Relaxed structures from a DFT study of W on Si's site at the Si core of the Frank partial of vacancy type in SiC (P63mc)

They can include metastable forms and reference structures, such as a clean host or a free molecule. Learned potentials proposed many of the starting structures, and made any amorphous part.

The defect in the dipole's cell (C360Si359W, net moment 2 μB), relaxed in r2SCAN:
720
Lattice="15.9459 -19.0004 0.0069 16.0182 19.0004 0.1043 0 0 12.3107" pbc="T T T"
C 15.935 -9.074 0.031
Si 19.472 -8.435 0.047
C 14.195 -6.488 0.049
C 21.252 -8.996 0.052
Si 24.798 -8.04 0.066
C 19.479 -6.547 0.067
Si 15.98 -5.93 0.065
Si 21.232 -5.867 0.07
C 16.029 -4.059 0.097
C 21.247 -4.002 0.086
C 10.708 -3.708 0.065
Si 17.792 -3.437 0.1
Si 12.548 -3.336 0.098
C 17.869 -1.564 0.131
Si 16.129 -0.934 0.146
Si 21.335 -0.911 0.121
C 8.988 2.865 0.118
C 19.481 3.425 0.135
Si 10.732 3.746 0.15
Si 21.236 3.996 0.123
Si 16.028 4.058 0.14
C 10.688 5.605 0.113
Si 7.118 5.747 0.066
C 16.008 5.931 0.115
C 21.272 5.855 0.098
Si 12.457 6.375 0.115
Si 17.769 6.572 0.107
C 7.127 7.655 0.065
C 12.468 8.254 0.095
C 17.768 8.465 0.088
Si 10.659 8.682 0.086
Si 15.991 9.079 0.089
C 10.662 10.565 0.068
C 12.69 -1.51 0.177
Si 10.979 -0.87 0.229
C 16.116 0.931 0.169
C 21.243 0.917 0.232
Si 14.383 1.551 0.193
Si 19.517 1.554 0.18
C 14.29 3.411 0.153
C 11.041 0.919 0.287
Si 9.222 1.024 0.394
Si 6.356 0.23 1.224
C 4.494 -0.357 1.35
C 25.245 0.43 1.309
C 7.998 -3.318 1.407
Si 4.458 -2.306 1.422
Si 0.792 0.325 1.437
C 16.785 -16.752 1.477
C 18.619 -14.2 1.523
C 13.234 -14.038 1.508
Si 15.032 -13.488 1.518
Si 20.407 -13.518 1.549
C 15.042 -11.57 1.545
C 9.729 -11.106 1.523
Si 13.285 -10.824 1.54
C 7.945 -8.389 1.505
Si 11.513 -8.148 1.541
C 6.165 -5.675 1.479
Si 7.97 -5.225 1.464
C 2.629 -2.902 1.451
Si 24.193 -1.118 1.507
Si 27.196 0.55 1.519
C 6.349 2.286 1.48
Si 2.666 2.878 1.474
C 20.401 -11.588 1.575
Si 18.608 -10.996 1.563
C 18.598 -9.096 1.581
C 13.265 -8.931 1.556
C 23.924 -8.746 1.603
Si 16.829 -8.456 1.576
Si 22.117 -8.304 1.595
C 16.843 -6.567 1.601
C 22.117 -6.435 1.607
C 11.519 -6.266 1.557
Si 18.608 -5.936 1.609
Si 13.338 -5.832 1.59
Si 23.863 -5.707 1.603
C 18.645 -4.064 1.634
C 13.397 -3.983 1.633
C 23.841 -3.882 1.6
Si 15.181 -3.417 1.642
Si 20.394 -3.405 1.632
Si 9.817 -3.011 1.607
Si 25.496 -2.972 1.593
C 29.11 -2.932 1.582
C 30.894 -0.305 1.557
C 27.367 2.522 1.577
Si 29.191 3.028 1.587
Si 8.038 3.308 1.631
Si 23.859 3.769 1.59
C 8.029 5.219 1.617
C 23.932 5.628 1.602
C 18.638 5.934 1.649
Si 25.751 5.993 1.612
Si 9.777 6.098 1.644
Si 20.414 6.508 1.638
C 9.797 7.982 1.628
Si 7.982 8.375 1.606
C 15.122 8.424 1.632
C 20.417 8.39 1.621
Si 23.994 8.719 1.614
Si 13.329 8.942 1.63
Si 18.655 9.077 1.623
C 13.318 10.843 1.611
C 18.642 10.976 1.608
Si 11.51 11.3 1.605
Si 22.202 11.414 1.604
Si 16.858 11.633 1.606
C 11.495 13.217 1.596
C 16.842 13.556 1.589
Si 13.218 14.089 1.59
Si 18.639 14.173 1.581
Si 14.973 16.755 1.567
C 15.275 -1.553 1.685
C 20.486 -1.546 1.662
Si 13.548 -0.915 1.714
Si 18.724 -0.935 1.674
C 13.565 0.927 1.744
C 18.673 0.929 1.71
Si 16.943 1.563 1.707
C 11.677 3.322 1.7
C 16.888 3.44 1.682
C 22.071 3.363 1.658
Si 13.408 3.99 1.689
Si 18.634 4.058 1.673
C 13.37 5.842 1.658
Si 15.124 6.537 1.652
C 9.949 -1.179 1.798
Si 11.826 1.507 1.8
Si 22.125 1.508 1.795
C 8.763 -0.069 2.043
C 7.282 -0.56 2.611
Si 7.18 -2.511 2.902
Si 3.568 0.306 2.922
C 14.044 -16.69 3.018
Si 15.877 -16.097 3.023
Si 8.846 -7.851 3.043
C 8.832 -5.951 3.021
Si 5.313 -4.948 3.01
C 5.346 -3.003 2.971
C 1.721 -0.324 2.963
W 24.452 1.079 3.025
C 3.588 2.238 3.004
Si 5.405 2.908 3.028
C 15.915 -14.172 3.053
Si 17.714 -13.555 3.065
Si 12.382 -13.3 3.053
C 17.718 -11.636 3.095
C 12.383 -11.386 3.074
Si 15.943 -10.969 3.089
Si 21.264 -10.884 3.122
Si 10.636 -10.573 3.064
C 15.935 -9.074 3.109
C 21.252 -8.995 3.129
C 10.599 -8.68 3.073
Si 14.177 -8.366 3.101
Si 19.473 -8.433 3.125
Si 24.797 -8.039 3.143
C 14.195 -6.488 3.126
C 19.482 -6.544 3.145
C 24.798 -6.165 3.141
Si 15.981 -5.929 3.142
Si 21.237 -5.862 3.149
Si 10.66 -5.572 3.095
Si 26.519 -5.265 3.139
C 10.708 -3.708 3.143
Si 22.998 -3.31 3.144
C 26.488 -3.326 3.134
Si 28.16 -2.33 3.117
C 23.175 -1.385 3.135
C 28.055 -0.266 3.081
Si 29.967 0.359 3.096
C 24.7 3.087 3.13
Si 26.549 3.306 3.131
C 5.384 4.872 3.08
C 26.603 5.238 3.148
Si 7.118 5.747 3.143
Si 23.076 6.319 3.149
C 7.127 7.655 3.142
C 10.662 10.566 3.145
C 21.304 10.845 3.145
C 15.974 10.982 3.149
Si 14.175 11.553 3.146
Si 19.539 11.586 3.143
C 14.148 13.495 3.13
C 19.529 13.506 3.124
Si 15.93 14.188 3.125
C 15.904 16.118 3.107
Si 17.729 16.751 3.092
C 16.029 -4.059 3.175
C 21.257 -3.991 3.166
Si 17.793 -3.437 3.178
Si 12.548 -3.336 3.176
C 17.87 -1.564 3.211
Si 16.129 -0.934 3.225
Si 21.342 -0.906 3.204
C 8.988 2.865 3.195
C 14.29 3.411 3.232
C 19.482 3.424 3.214
Si 10.732 3.746 3.227
Si 21.242 3.985 3.203
Si 16.028 4.058 3.219
C 10.688 5.605 3.191
C 21.274 5.848 3.178
C 16.008 5.931 3.194
Si 12.457 6.376 3.193
Si 17.769 6.572 3.186
C 23.077 8.197 3.151
C 12.467 8.255 3.173
C 17.767 8.464 3.166
Si 10.659 8.683 3.164
Si 21.322 8.953 3.157
Si 15.991 9.079 3.167
C 12.69 -1.51 3.256
Si 10.979 -0.87 3.307
C 16.118 0.931 3.252
C 21.219 0.915 3.297
Si 14.384 1.551 3.273
Si 19.504 1.555 3.255
C 11.041 0.919 3.365
Si 9.222 1.024 3.472
Si 6.356 0.23 4.302
C 4.493 -0.357 4.427
Si 7.97 -5.224 4.542
C 7.998 -3.318 4.485
C 2.629 -2.901 4.528
Si 4.458 -2.306 4.5
Si 0.794 0.325 4.513
C 16.786 -16.752 4.555
C 18.619 -14.199 4.6
C 13.236 -14.037 4.587
Si 15.034 -13.487 4.596
Si 20.407 -13.518 4.626
C 15.043 -11.569 4.623
C 9.731 -11.102 4.601
Si 18.608 -10.995 4.64
Si 13.286 -10.823 4.617
C 13.265 -8.931 4.633
C 7.945 -8.388 4.582
Si 11.513 -8.148 4.618
C 11.519 -6.266 4.634
C 6.165 -5.675 4.557
C 30.899 -0.305 4.634
Si 27.239 0.526 4.64
C 6.349 2.286 4.558
Si 2.667 2.879 4.551
Si 14.976 16.756 4.644
C 20.402 -11.587 4.652
C 18.598 -9.095 4.658
C 23.924 -8.745 4.68
Si 16.829 -8.456 4.654
Si 22.118 -8.304 4.673
C 16.844 -6.567 4.678
C 22.117 -6.435 4.686
Si 18.609 -5.936 4.687
Si 13.338 -5.832 4.667
Si 23.864 -5.708 4.681
C 18.646 -4.063 4.711
C 13.397 -3.983 4.711
C 23.844 -3.884 4.683
Si 15.181 -3.417 4.719
Si 20.396 -3.403 4.712
Si 9.816 -3.011 4.685
Si 25.501 -2.981 4.682
C 29.112 -2.932 4.658
C 20.49 -1.544 4.742
Si 24.216 -1.119 4.712
C 25.343 0.382 4.706
C 27.378 2.516 4.667
Si 29.196 3.028 4.67
Si 8.038 3.308 4.708
C 22.087 3.355 4.746
Si 23.868 3.79 4.683
C 8.029 5.219 4.695
C 23.934 5.64 4.685
C 13.37 5.842 4.735
C 18.639 5.932 4.727
Si 25.754 5.998 4.689
Si 9.776 6.098 4.722
Si 15.124 6.537 4.73
Si 20.415 6.506 4.716
C 9.797 7.982 4.705
Si 7.982 8.375 4.683
C 15.122 8.424 4.709
C 20.417 8.389 4.699
Si 23.994 8.72 4.691
Si 13.328 8.942 4.708
Si 18.655 9.077 4.701
C 13.318 10.843 4.688
C 18.642 10.976 4.685
Si 11.51 11.3 4.682
Si 22.202 11.414 4.682
Si 16.858 11.633 4.684
C 11.495 13.218 4.671
C 16.842 13.556 4.666
Si 13.219 14.089 4.667
Si 18.639 14.173 4.658
C 15.275 -1.553 4.763
Si 13.548 -0.915 4.792
Si 18.728 -0.935 4.752
C 13.565 0.927 4.824
C 18.683 0.928 4.795
Si 22.182 1.5 4.816
Si 16.95 1.563 4.79
C 11.677 3.322 4.778
C 16.891 3.44 4.76
Si 13.408 3.99 4.767
Si 18.637 4.056 4.752
C 9.949 -1.179 4.875
Si 11.826 1.507 4.878
C 8.763 -0.069 5.121
C 7.282 -0.56 5.688
C 5.346 -3.003 6.049
Si 7.18 -2.511 5.979
C 1.722 -0.324 6.041
Si 3.568 0.306 6
C 14.05 -16.691 6.099
Si 15.879 -16.096 6.101
C 15.917 -14.171 6.131
Si 17.715 -13.555 6.143
Si 12.385 -13.297 6.13
Si 10.637 -10.57 6.142
Si 8.846 -7.85 6.12
C 8.832 -5.95 6.098
Si 5.313 -4.948 6.088
Si 24.512 1.257 6.122
C 3.588 2.238 6.081
Si 5.405 2.908 6.106
C 17.718 -11.636 6.172
C 12.385 -11.383 6.152
Si 15.943 -10.968 6.167
Si 21.264 -10.884 6.199
C 15.935 -9.073 6.186
C 21.252 -8.996 6.207
C 10.6 -8.678 6.15
Si 14.177 -8.366 6.179
Si 19.472 -8.434 6.203
Si 24.798 -8.04 6.22
C 14.195 -6.488 6.204
C 19.48 -6.547 6.223
C 24.8 -6.167 6.219
Si 15.981 -5.929 6.22
Si 21.234 -5.866 6.228
Si 10.66 -5.572 6.173
Si 26.523 -5.266 6.219
C 21.25 -4.001 6.245
C 10.708 -3.708 6.22
Si 22.986 -3.321 6.228
C 26.498 -3.333 6.217
Si 28.17 -2.333 6.199
C 23.143 -1.426 6.228
C 28.103 -0.273 6.174
Si 29.982 0.356 6.181
C 24.706 3.093 6.208
Si 26.551 3.325 6.211
C 5.384 4.872 6.158
C 26.605 5.247 6.225
Si 7.118 5.747 6.221
Si 23.074 6.329 6.227
C 7.127 7.655 6.22
C 23.076 8.204 6.229
C 17.768 8.464 6.244
Si 10.659 8.682 6.242
Si 21.321 8.956 6.234
Si 15.991 9.079 6.244
C 10.663 10.565 6.223
C 21.304 10.847 6.223
C 15.974 10.982 6.226
Si 14.175 11.553 6.224
Si 19.538 11.586 6.221
C 14.148 13.495 6.208
C 19.528 13.507 6.201
Si 15.93 14.188 6.203
C 15.905 16.117 6.185
Si 17.73 16.751 6.17
C 16.03 -4.059 6.252
Si 17.793 -3.437 6.256
Si 12.547 -3.336 6.253
C 17.871 -1.564 6.288
C 12.689 -1.511 6.333
Si 16.13 -0.935 6.302
Si 21.35 -0.908 6.286
C 16.121 0.93 6.331
Si 19.547 1.55 6.329
C 8.987 2.865 6.273
C 14.291 3.41 6.31
C 19.49 3.421 6.292
Si 10.732 3.746 6.305
Si 21.249 3.983 6.283
Si 16.029 4.057 6.297
C 10.688 5.605 6.269
C 21.276 5.847 6.256
C 16.009 5.931 6.271
Si 12.457 6.376 6.27
Si 17.769 6.572 6.263
C 12.467 8.255 6.25
Si 10.979 -0.87 6.385
C 11.041 0.919 6.443
C 21.292 0.919 6.365
Si 14.386 1.551 6.352
Si 9.221 1.024 6.55
Si 6.356 0.23 7.379
C 4.493 -0.357 7.505
C 16.787 -16.752 7.634
C 6.164 -5.674 7.634
Si 7.97 -5.224 7.619
C 7.998 -3.318 7.563
C 2.629 -2.901 7.606
Si 4.458 -2.306 7.577
Si 0.797 0.324 7.594
C 25.315 0.444 7.639
C 6.349 2.286 7.636
Si 2.667 2.879 7.63
C 18.619 -14.199 7.678
C 13.237 -14.036 7.665
Si 15.034 -13.486 7.674
Si 20.407 -13.518 7.704
C 15.043 -11.569 7.7
C 20.402 -11.588 7.73
C 9.732 -11.097 7.678
Si 18.608 -10.996 7.718
Si 13.286 -10.822 7.695
C 18.598 -9.096 7.736
C 13.265 -8.93 7.711
Si 16.829 -8.456 7.732
C 7.945 -8.386 7.66
Si 11.513 -8.147 7.696
C 11.518 -6.265 7.712
Si 13.338 -5.832 7.745
C 29.116 -2.935 7.739
Si 24.232 -1.096 7.739
C 30.908 -0.306 7.717
Si 27.219 0.526 7.696
C 27.376 2.522 7.74
Si 29.195 3.029 7.746
C 16.841 13.556 7.744
Si 13.22 14.088 7.746
Si 18.639 14.174 7.736
Si 14.978 16.755 7.724
C 23.924 -8.747 7.757
Si 22.118 -8.306 7.751
C 16.843 -6.567 7.756
C 22.117 -6.438 7.763
Si 18.608 -5.936 7.765
Si 23.865 -5.713 7.76
C 18.645 -4.063 7.789
C 13.396 -3.983 7.788
C 23.845 -3.894 7.761
Si 15.18 -3.418 7.796
Si 20.393 -3.402 7.789
Si 9.816 -3.011 7.763
Si 25.496 -2.974 7.757
C 15.274 -1.554 7.839
C 20.487 -1.542 7.82
Si 18.729 -0.935 7.829
Si 8.037 3.308 7.786
C 16.894 3.439 7.837
C 22.096 3.357 7.824
Si 23.879 3.806 7.753
Si 13.408 3.99 7.844
Si 18.64 4.055 7.828
C 8.029 5.219 7.772
C 23.934 5.651 7.758
C 13.37 5.842 7.813
C 18.64 5.932 7.804
Si 25.755 6.005 7.767
Si 9.777 6.098 7.8
Si 15.124 6.537 7.807
Si 20.415 6.507 7.792
C 9.797 7.982 7.783
Si 7.982 8.374 7.761
C 15.122 8.424 7.787
C 20.417 8.391 7.776
Si 23.994 8.724 7.769
Si 13.329 8.942 7.785
Si 18.655 9.077 7.778
C 13.319 10.842 7.766
C 18.641 10.976 7.763
Si 11.511 11.299 7.761
Si 22.202 11.416 7.759
Si 16.858 11.633 7.762
C 11.497 13.215 7.751
Si 13.547 -0.915 7.869
C 13.564 0.926 7.9
C 18.702 0.929 7.866
Si 22.195 1.505 7.948
Si 16.961 1.563 7.863
C 11.677 3.322 7.855
C 9.948 -1.179 7.953
Si 11.825 1.507 7.955
C 8.763 -0.069 8.198
C 7.282 -0.56 8.766
C 5.346 -3.003 9.127
Si 7.18 -2.511 9.057
C 1.723 -0.324 9.121
Si 3.569 0.306 9.079
Si 24.491 1.273 9.071
C 14.047 -16.691 9.176
Si 15.877 -16.097 9.179
C 15.916 -14.172 9.208
Si 17.714 -13.555 9.221
Si 12.383 -13.297 9.207
C 12.384 -11.383 9.23
Si 15.943 -10.969 9.245
Si 10.637 -10.569 9.22
C 10.6 -8.677 9.229
Si 8.846 -7.849 9.199
C 8.832 -5.95 9.176
Si 5.313 -4.947 9.166
C 28.085 -0.271 9.241
C 3.588 2.238 9.159
Si 5.405 2.908 9.184
C 5.384 4.872 9.236
Si 17.731 16.751 9.249
C 17.718 -11.636 9.25
Si 21.264 -10.885 9.277
C 15.935 -9.074 9.264
C 21.252 -8.997 9.284
Si 14.177 -8.366 9.257
Si 19.472 -8.435 9.281
Si 24.799 -8.042 9.298
C 14.194 -6.488 9.281
C 19.48 -6.547 9.301
C 24.801 -6.171 9.297
Si 15.98 -5.93 9.297
Si 21.234 -5.866 9.304
Si 10.66 -5.572 9.251
Si 26.522 -5.266 9.296
C 16.028 -4.06 9.33
C 21.251 -4 9.321
C 10.708 -3.708 9.298
Si 17.791 -3.437 9.332
Si 12.548 -3.336 9.331
Si 22.989 -3.319 9.297
C 26.495 -3.335 9.293
Si 28.165 -2.332 9.275
C 23.151 -1.425 9.283
Si 29.973 0.355 9.255
C 24.699 3.098 9.273
Si 26.546 3.326 9.284
C 26.603 5.248 9.302
C 10.688 5.605 9.346
Si 7.118 5.747 9.299
C 16.009 5.931 9.348
C 21.275 5.85 9.332
Si 23.073 6.332 9.303
Si 12.457 6.375 9.348
Si 17.769 6.572 9.34
C 7.127 7.655 9.298
C 23.076 8.206 9.306
C 12.468 8.254 9.328
C 17.768 8.464 9.321
Si 10.66 8.681 9.319
Si 21.321 8.957 9.311
Si 15.991 9.079 9.322
C 10.663 10.563 9.301
C 21.304 10.848 9.3
C 15.974 10.982 9.304
Si 14.175 11.552 9.302
Si 19.538 11.587 9.298
C 14.148 13.494 9.287
C 19.528 13.507 9.279
Si 15.93 14.188 9.281
C 15.906 16.117 9.264
C 17.867 -1.564 9.363
C 12.689 -1.511 9.41
Si 16.129 -0.934 9.378
Si 21.354 -0.91 9.362
C 16.123 0.931 9.402
Si 14.387 1.551 9.426
Si 19.54 1.551 9.414
C 8.987 2.865 9.351
C 14.291 3.411 9.386
C 19.49 3.423 9.369
Si 10.732 3.746 9.383
Si 21.247 3.987 9.358
Si 16.029 4.057 9.373
Si 10.979 -0.87 9.462
C 11.04 0.918 9.52
C 21.279 0.919 9.465
Si 9.221 1.024 9.627
Si 6.356 0.23 10.458
C 7.998 -3.318 10.641
C 4.494 -0.357 10.583
C 25.267 0.456 10.631
C 16.786 -16.753 10.711
C 13.234 -14.038 10.742
C 7.944 -8.387 10.738
C 6.165 -5.674 10.712
Si 7.97 -5.224 10.697
C 2.629 -2.902 10.685
Si 4.458 -2.306 10.656
Si 0.794 0.324 10.671
C 6.349 2.286 10.713
Si 2.667 2.878 10.707
C 18.619 -14.2 10.756
Si 15.032 -13.488 10.751
Si 20.407 -13.518 10.782
C 15.042 -11.57 10.778
C 20.402 -11.588 10.808
C 9.731 -11.099 10.756
Si 18.608 -10.996 10.796
Si 13.285 -10.823 10.773
C 18.598 -9.096 10.813
C 13.265 -8.931 10.789
C 23.924 -8.747 10.836
Si 16.829 -8.457 10.809
Si 22.118 -8.306 10.828
Si 11.513 -8.148 10.774
C 16.842 -6.568 10.833
C 22.117 -6.438 10.841
C 11.518 -6.265 10.79
Si 18.607 -5.937 10.842
Si 13.338 -5.832 10.823
Si 23.865 -5.713 10.835
C 23.843 -3.894 10.835
Si 9.817 -3.011 10.84
Si 25.495 -2.975 10.833
C 29.113 -2.933 10.816
Si 24.224 -1.101 10.789
C 30.9 -0.306 10.793
Si 27.189 0.53 10.75
C 27.367 2.519 10.814
Si 29.189 3.026 10.822
Si 23.872 3.805 10.822
C 23.931 5.65 10.832
Si 25.753 6.003 10.844
Si 7.982 8.374 10.839
Si 23.993 8.722 10.847
C 13.319 10.842 10.844
C 18.641 10.977 10.84
Si 11.511 11.299 10.838
Si 22.202 11.415 10.837
Si 16.858 11.633 10.839
C 11.496 13.215 10.828
C 16.842 13.556 10.823
Si 13.218 14.088 10.823
Si 18.639 14.173 10.814
Si 14.975 16.755 10.802
C 18.642 -4.064 10.866
C 13.396 -3.983 10.866
Si 15.18 -3.418 10.874
Si 20.39 -3.404 10.863
C 15.275 -1.553 10.917
C 20.479 -1.545 10.891
Si 13.548 -0.915 10.946
Si 18.723 -0.935 10.903
C 18.686 0.929 10.943
Si 16.952 1.563 10.939
Si 8.038 3.308 10.864
C 11.677 3.322 10.933
C 16.89 3.44 10.913
C 22.086 3.364 10.903
Si 13.408 3.99 10.921
Si 18.636 4.057 10.904
C 8.029 5.219 10.85
C 13.37 5.842 10.89
C 18.639 5.933 10.881
Si 9.777 6.097 10.877
Si 15.124 6.537 10.884
Si 20.414 6.51 10.868
C 9.797 7.982 10.861
C 15.123 8.423 10.865
C 20.417 8.392 10.853
Si 13.329 8.942 10.863
Si 18.655 9.078 10.856
C 9.949 -1.179 11.031
C 13.565 0.927 10.975
Si 11.826 1.507 11.032
Si 22.152 1.515 11.05
C 8.763 -0.069 11.276
C 7.282 -0.56 11.844
Si 7.181 -2.511 12.135
Si 24.441 1.276 12.077
Si 5.313 -4.948 12.244
C 5.346 -3.003 12.205
C 1.721 -0.325 12.198
Si 3.568 0.306 12.156
C 3.588 2.238 12.237
C 14.044 -16.691 12.251
Si 15.876 -16.097 12.255
C 15.915 -14.172 12.286
Si 17.714 -13.555 12.298
Si 12.38 -13.299 12.285
C 17.717 -11.636 12.328
C 12.383 -11.385 12.307
Si 15.942 -10.969 12.322
Si 10.636 -10.572 12.299
C 10.599 -8.679 12.307
Si 14.177 -8.366 12.335
Si 8.846 -7.85 12.277
C 8.832 -5.95 12.254
Si 10.66 -5.572 12.329
C 23.125 -1.428 12.335
C 28.061 -0.269 12.31
Si 29.966 0.357 12.329
Si 5.405 2.908 12.261
C 24.692 3.089 12.338
C 5.384 4.872 12.314
C 15.905 16.117 12.341
Si 17.729 16.75 12.326
Si 21.264 -10.885 12.355
C 24.799 -6.168 12.376
Si 26.521 -5.267 12.373
Si 22.98 -3.321 12.366
C 26.494 -3.337 12.368
Si 28.159 -2.333 12.35
Si 26.537 3.322 12.356
C 26.6 5.243 12.379
Si 23.074 6.324 12.382
C 23.077 8.201 12.385
Si 21.321 8.954 12.39
C 21.304 10.846 12.378
C 15.974 10.982 12.382
Si 14.175 11.553 12.379
Si 19.539 11.586 12.376
C 14.148 13.495 12.364
C 19.529 13.507 12.357
Si 15.93 14.188 12.359
